DFT results

tetragonal Fe3RhCo2 (No. 123)
functional: r2SCAN meta-GGA
D(E) averaged from about 0.4 eV below to about 0.4 eV above EF: 0.562 states/eV per atom
spin polarization near the Fermi level: -54.22 %
maximum local spin moment: 3.266 μ_B

tetragonal CoNi3CuAl5 (No. 99), neutral antisite Ni on the Cu sublattice (Ni_Cu), 40-atom cell
functional: BEEF-vdW
D(E) averaged from about 0.4 eV below to about 0.4 eV above EF: 0.407 states/eV per atom
spin polarization near the Fermi level: 3.78 %
total spin moment per cell: 1.733 μ_B
maximum local spin moment: 0.475 μ_B

MoReS3Te (Pm), P substituting for S (site 1 of 3), 16.7% P
functional: HSE06+D3(BJ)
D(E) averaged from about 0.4 eV below to about 0.4 eV above EF: 0.311 states/eV per atom

hexagonal Mg14CuAl (No. 187), neutral Al interstitial (Al_i), 48-atom cell
functional: DFT-LDA
D(E) averaged from about 0.4 eV below to about 0.4 eV above EF: 0.339 states/eV per atom